Compound; Symmetry; System; Functional; Remark; Result
ordered ReS1.5Te0.5; No. 156; -; r2SCAN; -; net moment 0.2 μB/atom
AgAuSe; No. 67; -; rev-vdW-DF2; doubtful: it includes the strain energy of another functional's geometry; energy of formation 0.1 eV/atom
ordered Ta0.75Nb0.25C; No. 12; +1% strain applied along the [001] axis; PBE; -; "density of states within about 0.2 eV of the Fermi level 0.340 states/eV per atom; energy relative to the unstrained cell 1.616 meV/atom; uniaxial stress, positive in tension 4.678 GPa"
Ir2Al9; P21/c; -; PW91; -; density of states within about 0.4 eV of the Fermi level 0.223 states/eV per atom
CdHgSeTe; P3m1; -1% biaxial strain in the (0001) plane; r2SCAN; -; volume 32 Å³/atom
CoCu; No. 187; -; r2SCAN; -; "density of states within about 0.2 eV of the Fermi level 0.516 states/eV per atom; mean Fermi velocity 5.323 10⁵ m/s; spin polarisation near the Fermi level -44.69 %; largest spin moment on one atom 1.885 μB"
Li7TaO6; R3; -1.5% uniaxial strain along [0001], other dimensions held; LDA; -; "mean distance to the nearest neighbour 1.877 Å; shortest distance from O to its first shell of neighbours 1.819 Å; longest distance from O to its first shell of neighbours 2.043 Å"
cubic strontium zirconate; -; -; HSE06@PBE; -; computed band gap 5.2 eV
ordered AlAs0.75P0.25; No. 215; -; r2SCAN; -; lowest optical phonon at the zone centre (negative if imaginary) 109.1 cm⁻¹
NbSSe; -; nanosheet, -1.5% in-plane uniaxial strain perpendicular to the shortest lattice vector; RPBE+SOC; doubtful; work function 5.5 eV
CoMnP; No. 62; biaxial ε∥ = -0.75%, (001) plane; PBE; -; "density of states within about 0.4 eV of the Fermi level 0.499 states/eV per atom; spin polarisation near the Fermi level -19.25 %; largest spin moment on one atom 2.702 μB; energy relative to the unstrained cell 1.518 meV/atom; mean in-plane stress, positive in tension -2.671 GPa"
cubic ruthenium tetroxide; -; -; LDA; -; computed smallest direct gap 2.336 eV